First-principles data

Calculations on a Zn atom (neighbours O at 1.90, 1.96 and 2.00 Å; H at 1.64 Å; nearest metal Zn at 2.70 Å; 1.64 Å from the defect) at an O vacancy holding one H (charge -1; as H on metal; the missing O was bonded to 1 In, 1 Ga and 2 Zn; nearest metals In at 1.7 Å, In at 2.1 Å, Zn at 2.2 Å, Ga at 2.7 Å and Zn at 3.2 Å) in amorphous multicomponent oxide with In, Ga and Zn cations in a mole ratio of 1:1:2 with HSE06 on r²SCAN geometries (remark: such values missed their lab check; a learned potential made the glass; metals trap two of the electrons, and in HSE06 such forms are almost never as stable as charge +1; includes a lasting rearrangement of the glass) yield a quadrupole coupling C_Q of ⁶⁷Zn of -17.8 MHz and a field-gradient asymmetry η of 0.85.
Calculations on migration of the Si<sub>Nb</sub>–V<sub>Nb</sub> pair in bcc Nb (path: the lowest for long-range travel) with RPBE (remark: an unconfirmed saddle; the same calculation in PBEsol missed its lab check) yield a migration volume (positive if pressure raises the barrier) of 2.7 Å³, a slope of the migration barrier with tensile biaxial strain in the (110) plane (minimum over orientations) of -22 meV/%, a slope of the migration barrier with tensile biaxial strain in the (110) plane (maximum over orientations) of -7 meV/% and a slope of the migration barrier with tensile strain under uniaxial stress along [100] of -8 meV/%.